- FeCo2Ni intermetallic (P4mm, No. 99): HISS computed E_gap 0.00 eV